Computed values

PbI₂(0001) [P6₃mc]/InSe(0001) [R3m] interface / r²SCAN+rVV10 / interface separation energy: 0.168 J m⁻² / shortest interfacial contact distance: 3.74 angstrom / potential step due to the interface dipole: -0.0597 eV
CaF₂(111) [Fm3̄m]/LuPO₄(100) [I4₁/amd] interface / r²SCAN+rVV10 / interface separation energy: 1.11 J m⁻² / shortest interfacial contact distance: 2.06 angstrom / potential step due to the interface dipole: -0.557 eV
TiAl(101) on HfO2(001) (baddeleyite structure) / r²SCAN+rVV10 (remark: this method failed a lab check: a work of adhesion's change between two substrates) / work of interfacial separation per unit area: 1.86 J m⁻² / interfacial work of adhesion (bounded above by 2γ of the metal): 1.86 J m⁻² / equilibrium wetting angle θ_eq: 95.2 degrees
SrS(100) [Fm3̄m]/Cu₂ZnGeTe₄(001) [I4̄] interface / r²SCAN+rVV10 / interface separation energy: 0.668 J m⁻² / shortest interfacial contact distance: 2.32 angstrom / potential step due to the interface dipole: -1.64 eV
F-43m ZnSe(110) on F-43m LiZnP(110) / r²SCAN+rVV10 / interface separation energy: 1.30 J m⁻² / shortest interfacial contact distance: 2.37 angstrom / potential step due to the interface dipole: 0.800 eV
Fm-3m LiCl(100) on P-3m1 AgScSe2(10-14) / r²SCAN+rVV10 / interface separation energy: 0.328 J m⁻² / shortest interfacial contact distance: 2.53 angstrom / potential step due to the interface dipole: -0.944 eV
P-3m1 SnS2(0001) on F-43m BeSe(110), fit 2 / r²SCAN+rVV10 / interface separation energy: 0.195 J m⁻² / shortest interfacial contact distance: 3.47 angstrom / potential step due to the interface dipole: 0.0322 eV
Pm-3m SrTiO3(100) on R-3m Ba3Nb2O8(01-12) / r²SCAN+rVV10 / interface separation energy: 1.25 J m⁻² / shortest interfacial contact distance: 1.92 angstrom / potential step due to the interface dipole: 0.933 eV
R-3c AlF3(0001) on R-3c Al2O3(0001), fit 2 / r²SCAN+rVV10 / interface separation energy: 1.03 J m⁻² / shortest interfacial contact distance: 1.77 angstrom / potential step due to the interface dipole: 1.05 eV
KF(100) [Fm3̄m]/SrSiO₃(111̄) [C2/c] interface / r²SCAN+rVV10 / interface separation energy: 0.431 J m⁻² / shortest interfacial contact distance: 2.38 angstrom / potential step due to the interface dipole: -1.34 eV
NiGe(001) [Pnma]/Cu(100) [Fm3̄m] interface / r²SCAN+rVV10 / interface separation energy: 2.70 J m⁻² / shortest interfacial contact distance: 2.30 angstrom / interfacial contact potential: -0.221 eV
CdF₂(110) [Fm3̄m]/CuBSe₂(103) [I4̄2d] interface, coincidence cell 3 / r²SCAN+rVV10 / interface separation energy: 0.526 J m⁻² / shortest interfacial contact distance: 2.07 angstrom / potential step due to the interface dipole: -0.489 eV
ScSe(100) [Fm3̄m]/Ru(101̄0) [P6₃/mmc] interface / r²SCAN+rVV10 / interface separation energy: 2.85 J m⁻² / shortest interfacial contact distance: 2.47 angstrom / interfacial contact potential: -1.87 eV
Ir(001) on top of baddeleyite-type HfO₂(1̄11) / r²SCAN+rVV10 (remark: this method failed a lab check: a work of adhesion's change between two substrates) / work of interfacial separation per unit area: 1.58 J m⁻² / interfacial work of adhesion (bounded above by 2γ of the metal): 1.58 J m⁻² / equilibrium wetting angle θ_eq: 124 degrees
RbBr(100) [Fm3̄m]/CaO(100) [Fm3̄m] interface / r²SCAN+rVV10 / interface separation energy: 0.255 J m⁻² / shortest interfacial contact distance: 3.25 angstrom / potential step due to the interface dipole: -0.597 eV
P4/nmm BaHCl(001) on P63/mmc BN(0001) / r²SCAN+rVV10 / interface separation energy: 0.259 J m⁻² / shortest interfacial contact distance: 3.24 angstrom / potential step due to the interface dipole: 0.446 eV
Fd-3m PrPt2(110) on F-43m GaAs(110) / r²SCAN+rVV10 (remark: this method failed a lab check: work of separation) / interface separation energy: 1.90 J m⁻²
CdS(110) [F4̄3m]/Sr₂SnS₄(100) [Ama2] interface, coincidence cell 2 / r²SCAN+rVV10 / interface separation energy: 0.777 J m⁻² / shortest interfacial contact distance: 2.60 angstrom / potential step due to the interface dipole: 1.39 eV
MnF₂(100) [P4₂/mnm]/SrTiO₃(110) [Pm3̄m] interface / r²SCAN+rVV10 / interface separation energy: 1.59 J m⁻² / shortest interfacial contact distance: 1.92 angstrom / potential step due to the interface dipole: 0.374 eV
LiF(100) [Fm3̄m]/LaOBr(001) [P4/nmm] interface / r²SCAN+rVV10 / interface separation energy: 0.185 J m⁻² / shortest interfacial contact distance: 2.86 angstrom / potential step due to the interface dipole: 0.164 eV
Fm-3m Cu(111) on R3c LiTaO3(11-20) / r²SCAN+rVV10 (remark: this method failed a lab check: work of separation) / interface separation energy: 0.960 J m⁻²
Pnma Li3PO4(100) on Pmn21 AgCu2PS4(110) / r²SCAN+rVV10 / interface separation energy: 0.336 J m⁻² / shortest interfacial contact distance: 2.55 angstrom / potential step due to the interface dipole: -0.245 eV
AlP(110) [F4̄3m]/Si₃Ge(112) [P4̄m2] [diamond structure (110)] interface / r²SCAN+rVV10 / interface separation energy: 2.64 J m⁻² / shortest interfacial contact distance: 2.29 angstrom / potential step due to the interface dipole: -0.353 eV
Ru(0001) on top of ZrN(001) / r²SCAN+rVV10 / work of interfacial separation per unit area: 3.41 J m⁻² / interfacial work of adhesion (bounded above by 2γ of the metal): 3.41 J m⁻² / equilibrium wetting angle θ_eq: 87.0 degrees / separation between the metal and substrate slabs: 2.37 angstrom
CdTe(111)A [F4̄3m]/SnSe(100) [Pnma] interface, coincidence cell 2 / r²SCAN+rVV10 / interface separation energy: 0.391 J m⁻² / shortest interfacial contact distance: 2.99 angstrom / potential step due to the interface dipole: 0.242 eV
Au(111) [Fm3̄m]/Na₂Se(111) [Fm3̄m] interface / r²SCAN+rVV10 (remark: this method failed a lab check: work of separation) / interface separation energy: 0.595 J m⁻²
Ti(101̄1) [P6₃/mmc]/AlGaAs₂(100) [P4̄m2] [zincblende (110)] interface / r²SCAN+rVV10 (remark: this method failed a lab check: work of separation) / interface separation energy: 2.73 J m⁻²
C2/m Sc2Si2O7(110) on C2/m In2Si2O7(110) / r²SCAN+rVV10 / interface separation energy: 2.43 J m⁻² / shortest interfacial contact distance: 2.09 angstrom / potential step due to the interface dipole: 0.0221 eV
NaCl(100) [Fm3̄m]/AgCl(100) [Fm3̄m] interface, coincidence cell 2 / r²SCAN+rVV10 / interface separation energy: 0.321 J m⁻² / shortest interfacial contact distance: 2.94 angstrom / potential step due to the interface dipole: -0.273 eV
Fm-3m CaF2(111) on I4/mmm CaO2(001) / r²SCAN+rVV10 / interface separation energy: 0.560 J m⁻² / shortest interfacial contact distance: 2.33 angstrom / potential step due to the interface dipole: 0.141 eV
SrTiO₃(100) [Pm3̄m]/NaInS₂(101̄4) [R3̄m] interface / r²SCAN+rVV10 / interface separation energy: 1.22 J m⁻² / shortest interfacial contact distance: 2.47 angstrom / potential step due to the interface dipole: 0.287 eV
Fm-3m CdF2(111) on C2/c Ta2O5(111) / r²SCAN+rVV10 / interface separation energy: 1.18 J m⁻² / shortest interfacial contact distance: 2.04 angstrom / potential step due to the interface dipole: -0.218 eV